Computed values

crystal & space group & system & functional & result \\
\hline
trigonal lithium rubidium molybdate & P31c, trigonal & +1% biaxial strain in the (0001) plane & TASK & calculated smallest direct gap 5.628 eV \\
rhombohedral potassium lead tribromide & R$\bar{3}$c, rhombohedral & - & evGW0@r2SCAN & calculated smallest direct gap 3.935 eV \\
monoclinic Pb$_{6}$S$_{5}$Se & C2/m, monoclinic & +1.6% uniaxial strain along [100], other dimensions held & HSE06 hybrid DFT & calculated smallest direct gap 0.926 eV; energy relative to the unstrained cell 1.943 meV/atom; uniaxial stress, positive in tension 1.483 GPa \\
cubic LiLuNiGe & F$\bar{4}$3m, cubic & - & HSE06 hybrid DFT & calculated smallest direct gap 1.217 eV; hole mass (harmonic mean over directions) 0.213 m_e \\
triclinic C$_{14}$H$_{16}$N$_{2}$S$_{6}$ & P$\bar{1}$, triclinic & at 4 GPa & DFT-LDA & calculated smallest direct gap 1.222 eV \\
monoclinic C$_{2}$N$_{2}$O$_{6}$S$_{2}$ & C2/c, monoclinic & - & MN15 & calculated smallest direct gap 7.468 eV \\
monoclinic Pb$_{2}$MgZnSe$_{4}$ & Pm, monoclinic & - & DSH & calculated smallest direct gap 2.991 eV \\
triclinic C$_{4}$H$_{5}$BrAtN$_{3}$ & P$\bar{1}$, triclinic & - & DD-r2SCANH & calculated smallest direct gap 3.897 eV \\